Calculated properties

compound  case  functional  remark  C 1s XPS peak position on a binding-energy scale zeroed at the adsorbate-free surface's vacuum level and calibrated with one measured line [eV]
amorphous SiO₂ with a surface OH density of 4.1 nm⁻²  C atom (in a molecule with no bond to the surface; bonded to 3 C and Hf; one of 2 alike) of intact adsorbed Hf(MeCp)2Me(OMe), adsorbed at an areal density of 0.69/nm²  r2SCAN ΔSCF on r2SCAN+rVV10 geometries  its lab check passed, but had no case like this; one small patch, and a learned potential made the glass; the surface is metastable, as it has a lower form  290.23